Calculated properties

1. Ba<sub>5</sub>Pb<sub>3</sub> (No. 140), cell and coordinates from the r²SCAN meta-GGA: r²SCAN + Boltzmann transport with a constant mean free path (remark: this method missed its lab check; the structure isn't fully relaxed; its Fermi surface is small, so slight doping could change this greatly; the bands' parts of the mean Hall coefficient nearly cancel, so unequal scattering could change even its sign; so anisotropic that a polycrystal's value can lie far from the mean) ordinary weak-field Hall coefficient at 295 K (negative if electron-like) (field along a) -102 ×10⁻¹⁰ m³/C, ordinary weak-field Hall coefficient at 295 K (negative if electron-like) (field along c) 161 ×10⁻¹⁰ m³/C, ordinary weak-field Hall coefficient at 295 K (negative if electron-like) (averaged over directions) -14.7 ×10⁻¹⁰ m³/C
2. BaAlGe (No. 187), cell and coordinates from the r²SCAN meta-GGA: r²SCAN+SOC + Boltzmann transport with a constant mean free path (remark: the same calculation in r2SCAN missed its lab check; the lattice has imaginary phonons at 295 K in one or more functionals; so anisotropic that a polycrystal's value can lie far from the mean) ordinary weak-field Hall coefficient at 295 K (negative if electron-like) (field along a) 3.17 ×10⁻¹⁰ m³/C, ordinary weak-field Hall coefficient at 295 K (negative if electron-like) (field along c) -3.11 ×10⁻¹⁰ m³/C, ordinary weak-field Hall coefficient at 295 K (negative if electron-like) (averaged over directions) 1.08 ×10⁻¹⁰ m³/C
3. Mo3NiB3 (Cmcm), r2SCAN structure, axes a < b < c: LAK + Boltzmann transport with a constant mean free path (remark: the same calculation in r2SCAN missed its lab check) ordinary weak-field Hall coefficient at 295 K (negative if electron-like) (field along a) -3.06 ×10⁻¹⁰ m³/C, ordinary weak-field Hall coefficient at 295 K (negative if electron-like) (field along b) -1.17 ×10⁻¹⁰ m³/C, ordinary weak-field Hall coefficient at 295 K (negative if electron-like) (field along c) -3.61 ×10⁻¹⁰ m³/C, ordinary weak-field Hall coefficient at 295 K (negative if electron-like) (averaged over directions) -2.62 ×10⁻¹⁰ m³/C
4. CaNiIn4 (Cmcm), r2SCAN structure, axes a < c < b: r²SCAN+SOC + Boltzmann transport with a constant relaxation time (remark: the same calculation in r2SCAN missed its lab check on Hall coefficients for a constant mean free path) ordinary weak-field Hall coefficient at 295 K (negative if electron-like) (field along a) 0.059 ×10⁻¹⁰ m³/C, ordinary weak-field Hall coefficient at 295 K (negative if electron-like) (field along b) 0.797 ×10⁻¹⁰ m³/C, ordinary weak-field Hall coefficient at 295 K (negative if electron-like) (field along c) 2.49 ×10⁻¹⁰ m³/C, ordinary weak-field Hall coefficient at 295 K (negative if electron-like) (averaged over directions) 1.11 ×10⁻¹⁰ m³/C
5. HfGa (No. 57), crystal structure from r²SCAN, lattice constants ordered c < b < a: r²SCAN+SOC + Boltzmann transport with a constant mean free path (remark: the same calculation in r2SCAN missed its lab check; so anisotropic that a polycrystal's value can lie far from the mean) ordinary weak-field Hall coefficient at 295 K (negative if electron-like) (field along a) -4.26 ×10⁻¹⁰ m³/C, ordinary weak-field Hall coefficient at 295 K (negative if electron-like) (field along b) 1.05 ×10⁻¹⁰ m³/C, ordinary weak-field Hall coefficient at 295 K (negative if electron-like) (field along c) -9.46 ×10⁻¹⁰ m³/C, ordinary weak-field Hall coefficient at 295 K (negative if electron-like) (averaged over directions) -4.22 ×10⁻¹⁰ m³/C
6. Heusler Ni<sub>2</sub>TiIn, cell and coordinates from the r²SCAN meta-GGA: HSE06 + Boltzmann transport with a constant mean free path (remark: the same calculation in r2SCAN missed its lab check; the lattice has imaginary phonons at 295 K in one or more functionals; the mean Hall coefficient's sign depends on the scattering that is assumed) ordinary weak-field Hall coefficient at 295 K (negative if electron-like) 0.025 ×10⁻¹⁰ m³/C
7. C49 hafnium disilicide, r²SCAN geometry, c < a < b setting: r²SCAN+SOC + Boltzmann transport with a constant mean free path (remark: the same calculation in r2SCAN missed its lab check; so anisotropic that a polycrystal's value can lie far from the mean) ordinary weak-field Hall coefficient at 295 K (negative if electron-like) (field along a) -20.8 ×10⁻¹⁰ m³/C, ordinary weak-field Hall coefficient at 295 K (negative if electron-like) (field along b) -6.69 ×10⁻¹⁰ m³/C, ordinary weak-field Hall coefficient at 295 K (negative if electron-like) (field along c) -22.3 ×10⁻¹⁰ m³/C, ordinary weak-field Hall coefficient at 295 K (negative if electron-like) (averaged over directions) -16.6 ×10⁻¹⁰ m³/C
8. CrB4 (Immm), r2SCAN structure, axes a < b < c: LAK + Boltzmann transport with a constant relaxation time (remark: the same calculation in r2SCAN missed its lab check on Hall coefficients for a constant mean free path; the lattice has imaginary phonons at 295 K in one or more functionals; so anisotropic that a polycrystal's value can lie far from the mean) ordinary weak-field Hall coefficient at 295 K (negative if electron-like) (field along a) 8.33 ×10⁻¹⁰ m³/C, ordinary weak-field Hall coefficient at 295 K (negative if electron-like) (field along b) -9.16 ×10⁻¹⁰ m³/C, ordinary weak-field Hall coefficient at 295 K (negative if electron-like) (field along c) -23.2 ×10⁻¹⁰ m³/C, ordinary weak-field Hall coefficient at 295 K (negative if electron-like) (averaged over directions) -8.00 ×10⁻¹⁰ m³/C
9. Sc<sub>6</sub>Pb<sub>5</sub> (No. 72), r²SCAN geometry, c < a < b setting: HSE06 + Boltzmann transport with a constant mean free path (remark: the same calculation in r2SCAN missed its lab check; a component's sign depends on the scattering that is assumed) ordinary weak-field Hall coefficient at 295 K (negative if electron-like) (field along a) 7.74 ×10⁻¹⁰ m³/C, ordinary weak-field Hall coefficient at 295 K (negative if electron-like) (field along b) 12.9 ×10⁻¹⁰ m³/C, ordinary weak-field Hall coefficient at 295 K (negative if electron-like) (field along c) 0.584 ×10⁻¹⁰ m³/C, ordinary weak-field Hall coefficient at 295 K (negative if electron-like) (averaged over directions) 7.08 ×10⁻¹⁰ m³/C
10. LaHg<sub>3</sub> (No. 194), cell and coordinates from the r²SCAN meta-GGA: r²SCAN + Boltzmann transport with a constant relaxation time (remark: this method missed its lab check on Hall coefficients for a constant mean free path; the mean Hall coefficient's sign depends on the scattering that is assumed) ordinary weak-field Hall coefficient at 295 K (negative if electron-like) (field along a) -1.66 ×10⁻¹⁰ m³/C, ordinary weak-field Hall coefficient at 295 K (negative if electron-like) (field along c) -0.960 ×10⁻¹⁰ m³/C, ordinary weak-field Hall coefficient at 295 K (negative if electron-like) (averaged over directions) -1.43 ×10⁻¹⁰ m³/C
11. Rh<sub>5</sub>B<sub>4</sub> (No. 194), cell and coordinates from the r²SCAN meta-GGA: PBEsol + Boltzmann transport with a constant relaxation time (remark: the same calculation in r2SCAN missed its lab check on Hall coefficients for a constant mean free path; a component's sign depends on the scattering that is assumed) ordinary weak-field Hall coefficient at 295 K (negative if electron-like) (field along a) 4.75 ×10⁻¹⁰ m³/C, ordinary weak-field Hall coefficient at 295 K (negative if electron-like) (field along c) -0.810 ×10⁻¹⁰ m³/C, ordinary weak-field Hall coefficient at 295 K (negative if electron-like) (averaged over directions) 2.90 ×10⁻¹⁰ m³/C
12. Ca<sub>2</sub>Pd<sub>3</sub>Sb<sub>4</sub> (No. 139), cell and coordinates from the r²SCAN meta-GGA: HSE06 + Boltzmann transport with a constant mean free path (remark: the same calculation in r2SCAN missed its lab check; a component's sign depends on the scattering that is assumed; may not be converged; so anisotropic that a polycrystal's value can lie far from the mean) ordinary weak-field Hall coefficient at 295 K (negative if electron-like) (field along a) 0.979 ×10⁻¹⁰ m³/C, ordinary weak-field Hall coefficient at 295 K (negative if electron-like) (field along c) 0.557 ×10⁻¹⁰ m³/C, ordinary weak-field Hall coefficient at 295 K (negative if electron-like) (averaged over directions) 0.839 ×10⁻¹⁰ m³/C
13. L21 Ni<sub>2</sub>ScAl, cell and coordinates from the r²SCAN meta-GGA: r²SCAN + Boltzmann transport with a constant mean free path (remark: this method missed its lab check) ordinary weak-field Hall coefficient at 295 K (negative if electron-like) 1.29 ×10⁻¹⁰ m³/C
14. YGa2 (P6/mmm), r2SCAN structure: PBEsol + Boltzmann transport with a constant mean free path (remark: the same calculation in r2SCAN missed its lab check; the lattice has imaginary phonons at 295 K in one or more functionals) ordinary weak-field Hall coefficient at 295 K (negative if electron-like) (field along a) 0.959 ×10⁻¹⁰ m³/C, ordinary weak-field Hall coefficient at 295 K (negative if electron-like) (field along c) 1.74 ×10⁻¹⁰ m³/C, ordinary weak-field Hall coefficient at 295 K (negative if electron-like) (averaged over directions) 1.22 ×10⁻¹⁰ m³/C
15. Zr3Hg (Pm-3n), r2SCAN structure: HSE06 + Boltzmann transport with a constant relaxation time (remark: the same calculation in r2SCAN missed its lab check on Hall coefficients for a constant mean free path) ordinary weak-field Hall coefficient at 295 K (negative if electron-like) -0.217 ×10⁻¹⁰ m³/C
16. Ti<sub>3</sub>Rh<sub>2</sub>In<sub>3</sub> (No. 189), cell and coordinates from the r²SCAN meta-GGA: PBEsol + Boltzmann transport with a constant mean free path (remark: the same calculation in r2SCAN missed its lab check; a component's sign depends on the scattering that is assumed; so anisotropic that a polycrystal's value can lie far from the mean) ordinary weak-field Hall coefficient at 295 K (negative if electron-like) (field along a) -2.08 ×10⁻¹⁰ m³/C, ordinary weak-field Hall coefficient at 295 K (negative if electron-like) (field along c) -20.7 ×10⁻¹⁰ m³/C, ordinary weak-field Hall coefficient at 295 K (negative if electron-like) (averaged over directions) -8.28 ×10⁻¹⁰ m³/C
17. Ba<sub>2</sub>PdP<sub>3</sub> (No. 14), relaxed using the r2SCAN functional, a the shortest axis and c the longest: r²SCAN + Boltzmann transport with a constant relaxation time (remark: this method missed its lab check on Hall coefficients for a constant mean free path; without dispersion, so weakly bound layers or chains may lie too far apart; a component's sign depends on the scattering that is assumed; so anisotropic that a polycrystal's value can lie far from the mean) ordinary weak-field Hall coefficient at 295 K (negative if electron-like) (averaged over directions) 12.3 ×10⁻¹⁰ m³/C
18. hexagonal Laves phase MgIr<sub>2</sub>, cell and coordinates from the r²SCAN meta-GGA: LAK + Boltzmann transport with a constant mean free path (remark: the same calculation in r2SCAN missed its lab check) ordinary weak-field Hall coefficient at 295 K (negative if electron-like) (field along a) 2.61 ×10⁻¹⁰ m³/C, ordinary weak-field Hall coefficient at 295 K (negative if electron-like) (field along c) 2.00 ×10⁻¹⁰ m³/C, ordinary weak-field Hall coefficient at 295 K (negative if electron-like) (averaged over directions) 2.41 ×10⁻¹⁰ m³/C
19. LuOs<sub>2</sub> (No. 194), cell and coordinates from the r²SCAN meta-GGA: LAK + Boltzmann transport with a constant mean free path (remark: the same calculation in r2SCAN missed its lab check; a component's sign depends on the scattering that is assumed; so anisotropic that a polycrystal's value can lie far from the mean) ordinary weak-field Hall coefficient at 295 K (negative if electron-like) (field along a) 0.862 ×10⁻¹⁰ m³/C, ordinary weak-field Hall coefficient at 295 K (negative if electron-like) (field along c) 3.29 ×10⁻¹⁰ m³/C, ordinary weak-field Hall coefficient at 295 K (negative if electron-like) (averaged over directions) 1.67 ×10⁻¹⁰ m³/C
20. antiperovskite Ti<sub>3</sub>InC, cell and coordinates from the r²SCAN meta-GGA: HSE06 + Boltzmann transport with a constant mean free path (remark: the same calculation in r2SCAN missed its lab check) ordinary weak-field Hall coefficient at 295 K (negative if electron-like) 2.38 ×10⁻¹⁰ m³/C
21. Sc<sub>2</sub>Rh<sub>5</sub>GaB<sub>2</sub> (No. 127), cell and coordinates from the r²SCAN meta-GGA: r²SCAN+SOC + Boltzmann transport with a constant relaxation time (remark: the same calculation in r2SCAN missed its lab check on Hall coefficients for a constant mean free path; so anisotropic that a polycrystal's value can lie far from the mean) ordinary weak-field Hall coefficient at 295 K (negative if electron-like) (field along a) 6.34 ×10⁻¹⁰ m³/C, ordinary weak-field Hall coefficient at 295 K (negative if electron-like) (field along c) 18.6 ×10⁻¹⁰ m³/C, ordinary weak-field Hall coefficient at 295 K (negative if electron-like) (averaged over directions) 10.4 ×10⁻¹⁰ m³/C
22. HfRuP (No. 189), cell and coordinates from the r²SCAN meta-GGA: PBEsol + Boltzmann transport with a constant relaxation time (remark: the same calculation in r2SCAN missed its lab check on Hall coefficients for a constant mean free path; a component's sign depends on the scattering that is assumed; so anisotropic that a polycrystal's value can lie far from the mean) ordinary weak-field Hall coefficient at 295 K (negative if electron-like) (field along a) 0.271 ×10⁻¹⁰ m³/C, ordinary weak-field Hall coefficient at 295 K (negative if electron-like) (field along c) 18.3 ×10⁻¹⁰ m³/C, ordinary weak-field Hall coefficient at 295 K (negative if electron-like) (averaged over directions) 6.27 ×10⁻¹⁰ m³/C
23. YAuSn (No. 186), cell and coordinates from the r²SCAN meta-GGA: LAK + Boltzmann transport with a constant mean free path (remark: the same calculation in r2SCAN missed its lab check; the mean Hall coefficient's sign depends on the scattering that is assumed) ordinary weak-field Hall coefficient at 295 K (negative if electron-like) (field along a) -71.8 ×10⁻¹⁰ m³/C, ordinary weak-field Hall coefficient at 295 K (negative if electron-like) (field along c) 43.7 ×10⁻¹⁰ m³/C, ordinary weak-field Hall coefficient at 295 K (negative if electron-like) (averaged over directions) -33.3 ×10⁻¹⁰ m³/C
24. RbAu3Ga2 (Pnma), r2SCAN structure, axes b < c < a: HSE06 + Boltzmann transport with a constant relaxation time (remark: the same calculation in r2SCAN missed its lab check on Hall coefficients for a constant mean free path; so anisotropic that a polycrystal's value can lie far from the mean) ordinary weak-field Hall coefficient at 295 K (negative if electron-like) (field along a) -7.88 ×10⁻¹⁰ m³/C, ordinary weak-field Hall coefficient at 295 K (negative if electron-like) (field along b) 19.7 ×10⁻¹⁰ m³/C, ordinary weak-field Hall coefficient at 295 K (negative if electron-like) (field along c) 6.34 ×10⁻¹⁰ m³/C, ordinary weak-field Hall coefficient at 295 K (negative if electron-like) (averaged over directions) 6.04 ×10⁻¹⁰ m³/C
25. Zr<sub>3</sub>Pd<sub>4</sub> (No. 148), cell and coordinates from the r²SCAN meta-GGA: LAK + Boltzmann transport with a constant relaxation time (remark: the same calculation in r2SCAN missed its lab check on Hall coefficients for a constant mean free path; a component's sign depends on the scattering that is assumed) ordinary weak-field Hall coefficient at 295 K (negative if electron-like) (field along a) 2.72 ×10⁻¹⁰ m³/C, ordinary weak-field Hall coefficient at 295 K (negative if electron-like) (field along c) -1.92 ×10⁻¹⁰ m³/C, ordinary weak-field Hall coefficient at 295 K (negative if electron-like) (averaged over directions) 1.18 ×10⁻¹⁰ m³/C
26. CaPd<sub>2</sub>Si<sub>2</sub> (No. 139), cell and coordinates from the r²SCAN meta-GGA: LAK + Boltzmann transport with a constant relaxation time (remark: the same calculation in r2SCAN missed its lab check on Hall coefficients for a constant mean free path; a component's sign depends on the scattering that is assumed) ordinary weak-field Hall coefficient at 295 K (negative if electron-like) (field along a) 1.14 ×10⁻¹⁰ m³/C, ordinary weak-field Hall coefficient at 295 K (negative if electron-like) (field along c) -0.361 ×10⁻¹⁰ m³/C, ordinary weak-field Hall coefficient at 295 K (negative if electron-like) (averaged over directions) 0.640 ×10⁻¹⁰ m³/C
27. CsCl-type HfRu, cell and coordinates from the r²SCAN meta-GGA: PBEsol + Boltzmann transport with a constant relaxation time (remark: the same calculation in r2SCAN missed its lab check on Hall coefficients for a constant mean free path) ordinary weak-field Hall coefficient at 295 K (negative if electron-like) 3.21 ×10⁻¹⁰ m³/C
28. ThSi2-type YSi2 (I41/amd), r2SCAN structure: HSE06 + Boltzmann transport with a constant relaxation time (remark: the same calculation in r2SCAN missed its lab check on Hall coefficients for a constant mean free path) ordinary weak-field Hall coefficient at 295 K (negative if electron-like) (field along a) 0.205 ×10⁻¹⁰ m³/C, ordinary weak-field Hall coefficient at 295 K (negative if electron-like) (field along c) -3.84 ×10⁻¹⁰ m³/C, ordinary weak-field Hall coefficient at 295 K (negative if electron-like) (averaged over directions) -1.14 ×10⁻¹⁰ m³/C
29. Mg2TiIr5B2 (P4/mbm), r2SCAN structure: PBEsol + Boltzmann transport with a constant relaxation time (remark: the same calculation in r2SCAN missed its lab check on Hall coefficients for a constant mean free path; the mean Hall coefficient's sign depends on the scattering that is assumed; so anisotropic that a polycrystal's value can lie far from the mean) ordinary weak-field Hall coefficient at 295 K (negative if electron-like) (field along a) 4.36 ×10⁻¹⁰ m³/C, ordinary weak-field Hall coefficient at 295 K (negative if electron-like) (field along c) -12.2 ×10⁻¹⁰ m³/C, ordinary weak-field Hall coefficient at 295 K (negative if electron-like) (averaged over directions) -1.16 ×10⁻¹⁰ m³/C
30. Ca<sub>2</sub>Au<sub>2</sub>Pb (No. 127), cell and coordinates from the r²SCAN meta-GGA: LAK + Boltzmann transport with a constant relaxation time (remark: the same calculation in r2SCAN missed its lab check on Hall coefficients for a constant mean free path; the mean Hall coefficient's sign depends on the scattering that is assumed) ordinary weak-field Hall coefficient at 295 K (negative if electron-like) (field along a) -0.048 ×10⁻¹⁰ m³/C, ordinary weak-field Hall coefficient at 295 K (negative if electron-like) (field along c) 4.43 ×10⁻¹⁰ m³/C, ordinary weak-field Hall coefficient at 295 K (negative if electron-like) (averaged over directions) 1.45 ×10⁻¹⁰ m³/C
31. rock-salt lanthanum monotelluride: r²SCAN + Boltzmann transport with electron-phonon scattering (remark: this method missed its lab check on Hall coefficients for a constant mean free path; without dispersion, so weakly bound layers or chains may lie too far apart) ordinary weak-field Hall coefficient at 295 K (negative if electron-like) -3.95 ×10⁻¹⁰ m³/C, phonon-limited Hall mobility at 295 K 14 cm²/(V s)
32. LiCo6Ge6 (P6/mmm), r2SCAN structure: PBEsol + Boltzmann transport with a constant mean free path (remark: the same calculation in r2SCAN missed its lab check; the mean Hall coefficient's sign depends on the scattering that is assumed; so anisotropic that a polycrystal's value can lie far from the mean) ordinary weak-field Hall coefficient at 295 K (negative if electron-like) (field along a) 0.597 ×10⁻¹⁰ m³/C, ordinary weak-field Hall coefficient at 295 K (negative if electron-like) (field along c) 6.09 ×10⁻¹⁰ m³/C, ordinary weak-field Hall coefficient at 295 K (negative if electron-like) (averaged over directions) 2.43 ×10⁻¹⁰ m³/C